DFT results

[VF3(H2O)3]⁺ cation in water, oct., spin mult. 2
functional: ωB97M-V/SMD//B3LYP-D4 with no outer waters
orbital energy of the HOMO: -11.794 eV
orbital energy of the possibly diffuse LUMO: -2.100 eV
continuum solvation free energy ΔG_solv: -350.7 kJ/mol
dipole moment about the center of mass: 8.09 D

amorphous oxide with a metal composition of In:Ga:Zn = 10:1:1, H atom (neighbours In at 1.84 Å (which has 5 O), In at 2.01 Å (3 O); nearest O at 2.69 and 2.73 Å) at an O vacancy holding two H (charge 0; as two H on metals; the missing O was bonded to 3 In; nearest metals In at 1.7 Å, In at 2.3 Å, In at 2.3 Å, In at 3.1 Å and In at 3.6 Å)
functional: r²SCAN
remark: such values missed their lab check, which had only other elements; a learned potential made the glass
C_Q (e²qQ/h) of ²H: 0.050 MHz
asymmetry parameter of the nuclear quadrupole interaction: 0.37

Ru(0001) (clean surface), tricarbonyl(trimethylenemethane)ruthenium adsorbed on a full inhibitor layer of isopropanol (bound by iPrOH → C3H7O* + ½ H2; 3.8 per nm²), 1.57 nm² supercell
functional: r2SCAN+rVV10
remark: not checked against measurements; it binds more strongly between the inhibitors
adsorption energy of the intact molecule, negative when bound: -0.49 eV

elementary step Mo(NH)F* → Mo(HF)N* on β-Mo2N(001) with Mo/N termination
functional: harmonic transition-state theory on rev-vdW-DF2
remark: this method missed its lab check on barriers; the barrier may be far too high, as the path may not begin at the reactant's lowest pose
log10 kf(200 °C) in s⁻¹: -10.9
log10 kf(300 °C) in s⁻¹: -6.7
log10 kf(400 °C) in s⁻¹: -3.7
log10 kr (s⁻¹) for the reverse reaction at 300 °C: 9.6

gas-phase reaction Bi(iPr)3 → BiH(iPr)2 + propene
functional: r2SCAN-D4//PBE0-D3(BJ)
remark: not checked against measurements
molar enthalpy of reaction, Δ_rH_m, at 298 K: 92.0 kJ/mol

an N dangling bond (backed by two Si) near the interface of nitrided SiO2 on Si0.75Ge0.25(110) strained to Si, 0.3 Å into the amorphous SiO2 from interface 2, total charge +1, reaction: N-H → bare N + H in a nearby bond
functional: HISS
remark: one path at one site in one model; the bonds that change differ from those named; a carrier stays in the bands, so the reacting atoms have another charge; not checked against measurements
forward reaction barrier: 3.49 eV

Σ11 (77-1)/(-5-57)[1-10] asymmetric tilt grain boundary in diamond-cubic Ge
functional: r²SCAN
remark: not checked against measurements; a lower structure may exist; may depend on the cell's size
grain boundary energy per unit area: 0.529 J/m^2
V_exc/A: 0.13 Å

[Ru(C4H4O6)(H2O)3] in water, octahedral, singlet, ligand bound by 1 alcohol OH and 2 carboxyl O, protonated at alcohol O and coordinated alcohol O; ligand, in any protonation state: L-tartrate
functional: B3LYP-D4/C-PCM with no outer waters
ruthenium–carboxyl oxygen bond length: 2.085 Å
bond length from Ru to the ligand's alcohol OH: 2.115 Å
shortest Ru–OH2 bond length: 2.145 Å
Ru–H2O bond length (max): 2.166 Å

amorphous In-Zn-O with In:Zn = 5:1, O atom (bonded to 4 In; 2.54 Å from the defect) at interstitial H (charge -1; as H on metal; nearest metals In at 2.0 Å, In at 2.0 Å, In at 2.7 Å, In at 3.1 Å and In at 3.2 Å)
functional: r²SCAN
remark: not checked against measurements; a learned potential made the glass; usually not the lowest form at this charge; includes a lasting rearrangement of the glass; without the cell's charged background, about 0.2 eV higher per unit of positive charge; with the core hole its sign may differ
initial-state O 1s core-level binding energy shift relative to the O average in the defect-free film: 0.31 eV
defect-induced initial-state shift in the O 1s binding energy of the same atom: -0.19 eV

low-cristobalite SiO2 (101) facet terminated by single silanols at 4.9/nm², Hf atom (in Cl3H3HfO4Ta; bonded to 2 O and 3 Cl, and to O of the surface) of the adsorbed product of the step Ta-O-H* + HfCl4 → Ta-O-HfCl3* + HCl (earlier: TaCl5 binds at O-H and loses Cl as HCl, then H2O replaces the grafted group's Cl with OH, releasing HCl (four times)), adsorbed at a surface density of 0.61 × 10¹⁴ per cm²
functional: r2SCAN+rVV10
remark: the product may have lower forms
d_min(Hf–O): 2.00 Å
maximum Hf–O bond length: 2.15 Å
d_min(Hf–Cl): 2.32 Å
maximum Hf–Cl bond length: 2.42 Å
adsorbate–surface Hf–O bond length: 2.61 Å
vertical distance above the highest heavy atom of the adsorbate-free surface: 2.3 Å

first intermediate in the aqueous cleavage of the Si-O bond of Si(NHSiH3)2(OH)-OSiH3 (a cluster model of silicon oxynitride) by water (helped by H3PO4), 3 further explicit waters, etchant at 1 mol/L, associative path; at this point: adduct
functional: B3LYP-D4/C-PCM
distance between the central Si and the leaving O: 1.648 Å

the reaction CH3C(C)C* → CH3CC* + C* on Ir(111)
functional: harmonic transition-state theory on r2SCAN+rVV10//rev-vdW-DF2
remark: the same calculation in rev-vdW-DF2 missed its lab check on barriers
log10 kf(200 °C) in s⁻¹: 2.4
log10 kf(300 °C) in s⁻¹: 4.4
log10 kf(400 °C) in s⁻¹: 5.8
lg(k_rev/s⁻¹) at 300 °C, site-normalised, unit coverages: 2.9

HfF4(100) with one added HfF4 unit, reaction Hf* + F* + Al(CH3)3(g) → Hf(CH3)* + AlF(CH3)2(g) at the added Hf atom (originally bonded to 6 F), 1.52 nm² cell
functional: HSE06-D3(BJ)//r2SCAN+rVV10
remark: not checked against measurements
reaction energy of the ligand's uptake: 0.18 eV

amorphous InGaZnO4, O atom (neighbours Ga at 1.98 Å (which has 4 O), In at 2.10 Å (5 O), Zn at 2.14 Å (4 O), In at 2.18 Å (5 O); 2.45 Å from the defect) at interstitial H (charge -1; as H on metal; nearest metals Zn at 1.7 Å, Ga at 1.8 Å, Zn at 2.7 Å, Ga at 2.9 Å and Zn at 3.0 Å)
functional: LAK on r2SCAN geometries
remark: such values missed their lab check; a learned potential made the glass; usually not the lowest form at this charge
¹⁷O quadrupole coupling C_Q (eQV_zz/h): 2.91 MHz
asymmetry parameter of the nuclear quadrupole interaction: 0.34

Al_Ga at the 180° domain wall parallel to (10-10) in hexagonal wurtzite GaN, inversion boundary IDB* with zigzag structure, defect with q = 0, periodic wall area 99 Å² per defect
functional: HSE06 on r2SCAN+rVV10 geometries
remark: not checked against measurements
binding energy of the defect to the domain wall, positive for attraction: 0.054 eV
absolute value of the defect energy difference between the two domains: 0.000 eV

α-Al2O3 in R-3c, As on Al's site, charge -2, As relaxed off the site
functional: r²SCAN
off-center displacement of As: 0.83 Å

rutile tin dioxide in P4_2/mnm, no. 136, Li_Sn, q = -3, defect density 1×10²⁰ cm⁻³, without phonon-carrier scattering, orientational average
functional: PBEsol (partly with r2SCAN force constants) + T-matrix and Boltzmann transport
remark: the same calculation in r2SCAN missed its lab check on dopants that give free carriers; the defect's scattering is probably a little low
lattice thermal conductivity at room temperature with a boundary scattering length of 20 nm: 8.24 W/(m K)
lattice thermal conductivity at room temperature with a boundary scattering length of 100 nm: 13.5 W/(m K)
lattice thermal conductivity at room temperature with a boundary scattering length of 1000 nm: 19.7 W/(m K)

B1 yttrium antimonide, r2SCAN-optimized geometry
functional: r²SCAN
remark: without dispersion, so weakly bound layers or chains may lie too far apart
Fermi velocity averaged over the Fermi surface: 7.05 ×10⁵ m/s

amorphous In2O3, O atom (bonded to 3 In; 3.05 Å from the defect) at an O vacancy (charge 0; the missing O was bonded to 3 In; nearest metals In at 1.7 Å, In at 2.0 Å, In at 2.6 Å, In at 3.8 Å and In at 3.8 Å)
functional: LAK on r2SCAN geometries
remark: such values missed their lab check; a learned potential made the glass; it may ionize in a larger cell
¹⁷O quadrupole coupling C_Q (eQV_zz/h): 5.42 MHz

(100)-oriented Si0.5Ge0.5 in the 2×1 dimer reconstruction with one chemisorbed H at every dimer atom, C atom (in C2H5; bonded to 3 H and C) of reacted AlEt3 (split into C4H10Al (on Ge) and C2H5 (on Si)), adsorbed at a surface density of 0.82 × 10¹⁴ per cm²
functional: r2SCAN on r2SCAN+rVV10 geometries
remark: one random arrangement of the alloy; other products may be lower
Bader charge on C in the ground state: -0.01 e
Bader charge of C with the core hole (hole charge included): -1.09 e
ΔN_Bader of the adsorbate (core-hole state minus ground state, overestimates charge transfer): 0.19

amorphous oxide with a metal composition of In:Ga:Zn = 2:1:1, mean spectrum of 32 random O atoms, defects: none, broadening: 1 eV, energy calibration: ZnO peak (expt.)
functional: LAK with a full core hole on r2SCAN geometries
remark: such values missed their lab check; a learned potential made the glass
O K-edge absorption onset at a cross section of 0.25 Mb: 531.63 eV
O K-edge XAS centroid (528–548 eV): 538.40 eV
position of the 1st of 2 absorption peaks at the O K edge: 533.6 eV
O K-edge absorption peak energy (2nd of 2 peaks): 537.7 eV

monoclinic hafnia in P2_1/c, no. 14, C_O, O site with Hf coordination number 4 and average bond distance 2.20 Å, supercell moment 0 μB for charge 0, 1 μB for charge -1
functional: DD-r2SCAN
remark: one charge is never the lowest (negative U); a lower electronic state was found; the host also self-traps holes; such values missed their lab check
photon energy of vertical emission on hole capture at charge -1, if radiative: 1.13 eV

substitutional Ti–S vacancy complex, with Ti at the W site, in freestanding monolayer 2H-WS2
functional: HSE06
remark: not checked against measurements
formation energy when neutral (from hcp Ti, bcc W and α-S): 2.54 eV

interstitial H near the interface of Al2O3 on GaN(0001), 0.6 Å into the amorphous Al2O3 from interface 1, the Ga face, (0001), of GaN against Al2O3, bonded to 1 O at charge +1, bonded to 1 Al at charge -1
functional: HISS
remark: one site in one model; a metastable level in HSE06; its depth differs with its charge; the same calculation in HSE06 missed its lab check
thermodynamic charge-state transition energy (0/-1) from the valence band top of GaN: 1.43 eV

clean TiN(100), reaction BuNH2 → C4H10N* + H* (by C-H scission, with the H going to the surface's N; BuNH2 = butylamine), 1.16 nm² supercell
functional: optB88-vdW//r2SCAN+rVV10
remark: not checked against measurements
ΔEr for forming the adsorbed products from the non-interacting reactants: 0.02 eV

interstitial N solute at the (011) twin interface in NiSi with the MnP structure, solute coverage of 1.51 nm⁻²
functional: r²SCAN
remark: not checked against measurements
minimum E_seg with respect to an equivalent bulk NiSi site (negative if bound): -0.25 eV

adsorbate-free Ag(111) surface, ordered monolayer of the thiol C8H18S (R-SH → RS* + ½ H2, R = octyl)
functional: rev-vdW-DF2
remark: not checked against measurements; without the metal adatoms that real thiolates bind; a small difference, which magnifies errors
differential reaction energy per molecule from 3.97 to 4.63 molecules/nm² (negative = favorable): -1.5 eV
differential reaction energy per molecule from 4.63 to 5.56 molecules/nm² (negative = favorable): -1.0 eV

the reaction CH2C* → CHC* + H* on N-terminated ε-TaN(10-11)
functional: rev-vdW-DF2
remark: this method missed its lab check
activation energy from the adsorbed reactant: 0.62 eV

two-atom system of uncharged H and Ir in free space, lowest electronic state found, head-on collision, vs. center-of-mass energy
functional: scalar-relativistic PBE0
remark: not checked against measurements; lacks spin-orbit coupling, which matters here
classical turning point at 1 eV: 1.105 Å
classical turning point at 3 eV: 1.045 Å
classical turning point at 10 eV: 0.915 Å
classical turning point at 30 eV: 0.746 Å
classical turning point at 100 eV: 0.544 Å

hexagonal tantalum disilicide
functional: PBEsol
remark: not checked against measurements
a-axis ρ₀λ figure of merit in the constant-mean-free-path approximation: 19.1 ×10⁻¹⁶ Ω m²
product of bulk resistivity and electron mean free path for current along c, with constant mean free path: 19.8 ×10⁻¹⁶ Ω m²
product of bulk resistivity and electron mean free path, averaged over current directions, with constant mean free path: 19.3 ×10⁻¹⁶ Ω m²

Ruddlesden-Popper Sr3Ti2O7, (001) film at +0.5% biaxial strain, space group I4/mmm, the ideal Ruddlesden-Popper cell's axes a ≤ b, single domain at 0 K and fixed strain
functional: LDA
remark: the same calculation in r2SCAN+rVV10 missed its lab check
out-of-plane dielectric constant between fields of ±1 MV/cm: 25.9
electric-field-induced polarisation normal to the film plane at 1 MV/cm: 2.21 μC/cm2
stored energy density U (E = 1 MV/cm, out of plane): 1.10 J/cm³

Cd-doped polar orthorhombic ZrO2 (Pca2₁) with Cd on 3.12% of cation sites and charge-compensating vacancies on 1.56% of O sites, zero stress, one Zr31CdO63 special quasirandom structure (SQS)
functional: r2SCAN+rVV10
remark: not checked against measurements
mean optical dielectric constant: 5.03